At the r2SCAN+D3(BJ)-ATM level, GaAlIn2N4 (Pc) shows a highest Γ-point phonon frequency of the simulation cell of 713.6 1/cm.
According to r2SCAN meta-GGA, Ga2NAs (R3m) (at 3 GPa) (remark: doubtful: two programs disagree under PBEsol) has a (ρλ)_c of 109.5 10⁻¹⁶ Ω m².
At the PBEsol+U level, PrMn2Ge2 (I4/mmm) (remark: doubtful) shows a density of electronic states g(E) within roughly 0.4 eV on either side of the Fermi level of 0.651 states/eV per atom.
At the MS0 level, hexagonal Y₃AuNiCuAl₃ (P6̄, hexagonal) shows an atomic volume of 19.3 Å^3/atom.
At the HSE06 hybrid DFT level, cubic MgScCu₂ (Fm3̄m, cubic) ((111) in-plane biaxial strain of -1%) shows a computed VBM–CBM gap of 0.00 eV.
According to PET-OMat-S (machine-learned potential), orthorhombic Sn₂Si₂CGe₃ (Pmm2, orthorhombic) has a bulk elastic modulus of 69 GPa.
According to DFT-LDA, monoclinic NaLaTi₂O₆ (C2/m, monoclinic) has a computed E_g^dir of 3.497 eV.
At the DFT (PBEsol) level, orthorhombic Ag₅Au (Pmmm, orthorhombic) shows a computed VBM–CBM gap of 0.00 eV.
At the PBEsol+DMFT level, hexagonal ScTiAl₆ (P6̄m2, hexagonal) shows a largest lasting magnetic moment of any d shell in the paramagnetic regime of 0.214 Bohr magnetons, a highest instantaneous on-site magnetic moment of the d electrons of 1.679 Bohr magnetons and a quasiparticle mass enhancement 1/Z of 1.099.
According to PBEsol+DMFT, η-Mn₃N₂ (I4/mmm, tetragonal) (uniaxially strained by -1.6% along [001]) has a largest lasting magnetic moment of any d shell in the paramagnetic regime of 4.167 Bohr magnetons and a highest instantaneous on-site magnetic moment of the d electrons of 4.276 Bohr magnetons.
According to DFT (PBEsol), tetragonal LaSc₅Al₄ (P4/mmm, tetragonal) has a lowest zone-centre optic mode frequency (negative when imaginary) of 70.55 1/cm.
According to PBEsol0, trigonal Cs₂NaAt₃ (P3̄m1, trigonal) has a computed VBM–CBM gap of 4.22 eV.